At the DFT (r2SCAN) level, CePH (P63/mmc) shows an electron effective mass m_n* (density of states) of 2.1 m0, a 300 K effective density of conduction-band states N_C of 7.5e+19 per cm³, a gap to the next-higher conduction band of 0.19 eV, an effective mass of a hole (m*_h) of 1.0 m0, a hole density-of-states effective mass of 0.96 m0 and an effective DOS N_v (T = 300 K) of 2.3e+19 per cm³.

According to r2SCAN+U, Li2CrV(PO4)2(OH)2 (P-1) has an electron effective mass m_n* (density of states) of 7.7 m0, a 300 K effective density of conduction-band states N_C of 5.3e+20 per cm³, an E(next same-spin CB) − E(lowest CB) of 0.99 eV, an energy of the opposite-spin conduction band minimum above the CBM of 1.25 eV, an effective mass of a hole (m*_h) of 9.4 m0 and a hole density-of-states effective mass of 8.6 m0.

According to r2SCAN+rVV10, C14H26N4 (P-1) has an electron effective mass m_n* (density of states) of 4.0 m0, a 300 K effective density of conduction-band states N_C of 2e+20 per cm³, a gap to the next-higher conduction band of 1.14 eV, an effective mass of a hole (m*_h) of 7.1 m0, a hole density-of-states effective mass of 5.8 m0 and an effective DOS N_v (T = 300 K) of 3.5e+20 per cm³.

According to r2SCAN+U, MgMn6Nb4O18 (P3) has an electron effective mass m_n* (density of states) of 8.6 m0, a 300 K effective density of conduction-band states N_C of 6.4e+20 per cm³, an E(next same-spin CB) − E(lowest CB) of 0.04 eV, an energy of the opposite-spin conduction band minimum above the CBM of 1.23 eV, an effective mass of a hole (m*_h) of 9.9 m0 and a hole density-of-states effective mass of 7.3 m0.

According to r2SCAN+rVV10, BiMgInBr6 (P-31c) has an electron effective mass m_n* (density of states) of 2.7 m0, a 300 K effective density of conduction-band states N_C of 1.1e+20 per cm³, a gap to the next-higher conduction band of 0.00 eV, an effective mass of a hole (m*_h) of 0.88 m0, a hole density-of-states effective mass of 1.4 m0 and an effective DOS N_v (T = 300 K) of 4.2e+19 per cm³.

At the DFT (r2SCAN) level, K4LiPu3O12 (Im-3m) shows an electron effective mass m_n* (density of states) of 1.2 m0, a 300 K effective density of conduction-band states N_C of 3.1e+19 per cm³, an E(next same-spin CB) − E(lowest CB) of 0.55 eV, an energy of the opposite-spin conduction band minimum above the CBM of 0.45 eV, an effective mass of a hole (m*_h) of 4.8 m0 and a hole density-of-states effective mass of 3.9 m0.

At the r2SCAN+rVV10 level, Rb3TiBr7 (Cm) shows an electron effective mass m_n* (density of states) of 8.2 m0, a 300 K effective density of conduction-band states N_C of 5.9e+20 per cm³, a gap to the next-higher conduction band of 0.00 eV, an effective mass of a hole (m*_h) of 4.8 m0, a hole density-of-states effective mass of 11 m0 and an effective DOS N_v (T = 300 K) of 9.5e+20 per cm³.

According to r2SCAN+rVV10, Rb4Ce3PuS8 (R-3m) has an electron effective mass m_n* (density of states) of 7.1 m0, a 300 K effective density of conduction-band states N_C of 4.7e+20 per cm³, an E(next same-spin CB) − E(lowest CB) of 0.05 eV, an energy of the opposite-spin conduction band minimum above the CBM of 0.64 eV, a hole density-of-states effective mass of 20 m0 and an effective DOS N_v (T = 300 K) of 2.2e+21 per cm³.

At the DFT (r2SCAN) level, PtSnO4 (P2/m) shows an electron effective mass m_n* (density of states) of 0.52 m0, a 300 K effective density of conduction-band states N_C of 9.3e+18 per cm³, a gap to the next-higher conduction band of 2.79 eV, an effective mass of a hole (m*_h) of 1.8 m0, a hole density-of-states effective mass of 2.4 m0 and an effective DOS N_v (T = 300 K) of 9.1e+19 per cm³.

According to DFT (r2SCAN), CsYTe3O8 (R-3) has an electron effective mass m_n* (density of states) of 7.7 m0, a 300 K effective density of conduction-band states N_C of 5.4e+20 per cm³, a gap to the next-higher conduction band of 0.00 eV, an effective mass of a hole (m*_h) of 4.0 m0, a hole density-of-states effective mass of 9.6 m0 and an effective DOS N_v (T = 300 K) of 7.5e+20 per cm³.

At the DFT (r2SCAN) level, Sm3DyO6 (R-3) shows an electron effective mass m_n* (density of states) of 0.47 m0, a 300 K effective density of conduction-band states N_C of 8e+18 per cm³, a gap to the next-higher conduction band of 0.55 eV, an effective mass of a hole (m*_h) of 6.0 m0, a hole density-of-states effective mass of 12 m0 and an effective DOS N_v (T = 300 K) of 1.1e+21 per cm³.

At the r2SCAN+rVV10 level, C4H16Fe3N4Se4 (C2/c) shows an electron effective mass m_n* (density of states) of 7.5 m0, a 300 K effective density of conduction-band states N_C of 5.2e+20 per cm³, an E(next same-spin CB) − E(lowest CB) of 0.00 eV, a hole density-of-states effective mass of 20 m0, an effective DOS N_v (T = 300 K) of 2.2e+21 per cm³ and an energy offset ΔE to the next same-spin valence band of 0.00 eV.

At the DFT (r2SCAN) level, ZrV4S8 (P63/mmc) shows an electron effective mass m_n* (density of states) of 5.1 m0, a 300 K effective density of conduction-band states N_C of 2.9e+20 per cm³, an E(next same-spin CB) − E(lowest CB) of 0.00 eV, an effective mass of a hole (m*_h) of 2.5 m0, a hole density-of-states effective mass of 2.5 m0 and an effective DOS N_v (T = 300 K) of 1e+20 per cm³.

At the DFT (r2SCAN) level, MnGeN2 (Pna21) shows an electron effective mass m_n* (density of states) of 0.31 m0, a 300 K effective density of conduction-band states N_C of 4.4e+18 per cm³, an E(next same-spin CB) − E(lowest CB) of 1.13 eV, an effective mass of a hole (m*_h) of 1.7 m0, a hole density-of-states effective mass of 3.0 m0 and an effective DOS N_v (T = 300 K) of 1.3e+20 per cm³.

At the DFT (r2SCAN) level, YCu3Te3 (R-3) shows an electron effective mass m_n* (density of states) of 2.1 m0, a 300 K effective density of conduction-band states N_C of 7.7e+19 per cm³, a gap to the next-higher conduction band of 0.14 eV, an effective mass of a hole (m*_h) of 0.39 m0, a hole density-of-states effective mass of 0.74 m0 and an effective DOS N_v (T = 300 K) of 1.6e+19 per cm³.

According to r2SCAN+rVV10, Fr5AgO2Te (P4/mmm) has an electron effective mass m_n* (density of states) of 0.42 m0, a 300 K effective density of conduction-band states N_C of 6.9e+18 per cm³, a gap to the next-higher conduction band of 1.29 eV, an effective mass of a hole (m*_h) of 1.8 m0, a hole density-of-states effective mass of 7.5 m0 and an effective DOS N_v (T = 300 K) of 5.2e+20 per cm³.

According to r2SCAN+rVV10, RbCrP2Se7 (C2) has an electron effective mass m_n* (density of states) of 1.9 m0, a 300 K effective density of conduction-band states N_C of 6.6e+19 per cm³, an E(next same-spin CB) − E(lowest CB) of 0.02 eV, an effective mass of a hole (m*_h) of 2.6 m0, a hole density-of-states effective mass of 4.1 m0 and an effective DOS N_v (T = 300 K) of 2.1e+20 per cm³.

At the r2SCAN+U level, AgVF5 (C2/c) shows an electron effective mass m_n* (density of states) of 20 m0, a 300 K effective density of conduction-band states N_C of 2.2e+21 per cm³, an E(next same-spin CB) − E(lowest CB) of 0.24 eV, an effective mass of a hole (m*_h) of 5.4 m0, a hole density-of-states effective mass of 10 m0 and an effective DOS N_v (T = 300 K) of 8.5e+20 per cm³.

At the DFT (r2SCAN) level, Mg3Al7Si4O22 (Amm2) shows an electron effective mass m_n* (density of states) of 5.7 m0, a 300 K effective density of conduction-band states N_C of 3.4e+20 per cm³, an E(next same-spin CB) − E(lowest CB) of 0.56 eV, an energy of the opposite-spin conduction band minimum above the CBM of 3.20 eV, a hole density-of-states effective mass of 13 m0 and an effective DOS N_v (T = 300 K) of 1.2e+21 per cm³.

At the DFT (r2SCAN) level, HfP2S6 (P42/m) shows an electron effective mass m_n* (density of states) of 0.85 m0, a 300 K effective density of conduction-band states N_C of 2e+19 per cm³, a gap to the next-higher conduction band of 0.56 eV, an effective mass of a hole (m*_h) of 0.93 m0, a hole density-of-states effective mass of 3.2 m0 and an effective DOS N_v (T = 300 K) of 1.4e+20 per cm³.

According to r2SCAN+rVV10, Al2Po3 (Imm2) has an electron effective mass m_n* (density of states) of 0.091 m0, a 300 K effective density of conduction-band states N_C of 6.9e+17 per cm³, a gap to the next-higher conduction band of 1.06 eV, an effective mass of a hole (m*_h) of 0.52 m0, a hole density-of-states effective mass of 0.89 m0 and an effective DOS N_v (T = 300 K) of 2.1e+19 per cm³.

At the DFT (r2SCAN) level, Cd2GeSiP4 (I-4) shows an electron effective mass m_n* (density of states) of 0.58 m0, a 300 K effective density of conduction-band states N_C of 1.1e+19 per cm³, a gap to the next-higher conduction band of 0.10 eV, an effective mass of a hole (m*_h) of 0.45 m0, a hole density-of-states effective mass of 0.46 m0 and an effective DOS N_v (T = 300 K) of 7.8e+18 per cm³.

At the DFT (r2SCAN) level, Li6Ho(BO3)3 (P21/c) shows an electron effective mass m_n* (density of states) of 0.70 m0, a 300 K effective density of conduction-band states N_C of 1.5e+19 per cm³, a gap to the next-higher conduction band of 0.13 eV, an effective mass of a hole (m*_h) of 2.3 m0, a hole density-of-states effective mass of 2.5 m0 and an effective DOS N_v (T = 300 K) of 9.8e+19 per cm³.

According to r2SCAN+U, MgCo2O4 (Fd-3m) has an electron effective mass m_n* (density of states) of 3.3 m0, a 300 K effective density of conduction-band states N_C of 1.5e+20 per cm³, a gap to the next-higher conduction band of 0.00 eV, an effective mass of a hole (m*_h) of 4.6 m0, a hole density-of-states effective mass of 19 m0 and an effective DOS N_v (T = 300 K) of 2.1e+21 per cm³.

At the DFT (r2SCAN) level, Li3Y2NpSe6 (C2/m) shows an electron effective mass m_n* (density of states) of 0.70 m0, a 300 K effective density of conduction-band states N_C of 1.5e+19 per cm³, an E(next same-spin CB) − E(lowest CB) of 0.44 eV, an energy of the opposite-spin conduction band minimum above the CBM of 0.20 eV, an effective mass of a hole (m*_h) of 1.6 m0 and a hole density-of-states effective mass of 2.3 m0.

At the r2SCAN+rVV10 level, Cs2NaAlSb2 (Ibam) shows an electron effective mass m_n* (density of states) of 0.85 m0, a 300 K effective density of conduction-band states N_C of 2e+19 per cm³, a gap to the next-higher conduction band of 0.26 eV, an effective mass of a hole (m*_h) of 1.6 m0, a hole density-of-states effective mass of 3.2 m0 and an effective DOS N_v (T = 300 K) of 1.4e+20 per cm³.

At the DFT (r2SCAN) level, CaP2O6 (P21/c) shows an electron effective mass m_n* (density of states) of 0.56 m0, a 300 K effective density of conduction-band states N_C of 1e+19 per cm³, a gap to the next-higher conduction band of 0.30 eV, an effective mass of a hole (m*_h) of 9.6 m0, a hole density-of-states effective mass of 14 m0 and an effective DOS N_v (T = 300 K) of 1.3e+21 per cm³.

At the DFT (r2SCAN) level, aramayoite (Ag3BiSb2S6) shows an electron effective mass m_n* (density of states) of 1.3 m0, a 300 K effective density of conduction-band states N_C of 3.7e+19 per cm³, a gap to the next-higher conduction band of 0.08 eV, an effective mass of a hole (m*_h) of 0.67 m0, a hole density-of-states effective mass of 0.66 m0 and an effective DOS N_v (T = 300 K) of 1.4e+19 per cm³.

According to DFT (r2SCAN), CsZnRhF6 (Imma) has an electron effective mass m_n* (density of states) of 4.4 m0, a 300 K effective density of conduction-band states N_C of 2.3e+20 per cm³, a gap to the next-higher conduction band of 0.85 eV, an effective mass of a hole (m*_h) of 5.6 m0, a hole density-of-states effective mass of 9.1 m0 and an effective DOS N_v (T = 300 K) of 6.9e+20 per cm³.

According to DFT (r2SCAN), Mg2SnO4 (Pbam) has an electron effective mass m_n* (density of states) of 0.33 m0, a 300 K effective density of conduction-band states N_C of 4.8e+18 per cm³, a gap to the next-higher conduction band of 1.91 eV, an effective mass of a hole (m*_h) of 1.9 m0, a hole density-of-states effective mass of 2.5 m0 and an effective DOS N_v (T = 300 K) of 9.8e+19 per cm³.

According to DFT (r2SCAN), Sr4RuNbO8 (Cmmm) has an electron effective mass m_n* (density of states) of 5.9 m0, a 300 K effective density of conduction-band states N_C of 3.6e+20 per cm³, an E(next same-spin CB) − E(lowest CB) of 1.34 eV, an effective mass of a hole (m*_h) of 1.9 m0, a hole density-of-states effective mass of 2.6 m0 and an effective DOS N_v (T = 300 K) of 1.1e+20 per cm³.

According to DFT (r2SCAN), La2Ti3O9 (C2/m) has an electron effective mass m_n* (density of states) of 1.9 m0, a 300 K effective density of conduction-band states N_C of 6.4e+19 per cm³, a gap to the next-higher conduction band of 0.05 eV, an effective mass of a hole (m*_h) of 2.1 m0, a hole density-of-states effective mass of 8.0 m0 and an effective DOS N_v (T = 300 K) of 5.7e+20 per cm³.